DFT results

Calculations on the niobium monoarsenide (112) surface (space group I4_1md, no. 109) with r2SCAN yield a surface energy of 1.92 J/m².
Calculations on the Bi2B6O9 (111) surface (space group C2, no. 5) with r²SCAN+rVV10 (remark: may be polar) yield a surface energy of 0.91 J/m².
Calculations on the LiAgF4 (211) surface (space group C2/c, no. 15) with r2SCAN yield a surface energy of 0.34 J/m².
Calculations on the (102) surface of Ca2ZrS4 (space group Pnma) with r²SCAN+rVV10 yield a surface energy of 0.92 J/m².
With r2SCAN, we obtain for the Mn2TiSi (118) surface (space group I4/mmm, no. 139) a surface energy of 1.98 J/m².
With r²SCAN+rVV10, we obtain for the AgSbSe (0001) surface (space group P-3m1, no. 164) a surface energy of 0.22 J/m².
With r2SCAN, we obtain for the SrBeSi (10-12) surface (space group P6_3/mmc, no. 194) a surface energy of 0.98 J/m².
Calculations on the LiBiSe2 (11-20) surface (space group P3m1, no. 156) with r²SCAN+rVV10 yield a surface energy of 0.51 J/m².
With r2SCAN, we obtain for the MnRu2Ga2Ge (001) surface (space group P4mm, no. 99) a surface energy of 1.24 J/m².
Calculations on the Ti3Mn3N (331) surface (space group Fd-3m, no. 227) with r2SCAN yield a surface energy of 2.27 J/m².
With PBEsol, we obtain for the Co3Ni3C (2-1-11) surface (space group P31m, no. 157) a surface energy of 2.20 J/m².
With r2SCAN, we obtain for the FeNiAs (001) surface (space group P4/nmm, no. 129) a surface energy of 0.79 J/m².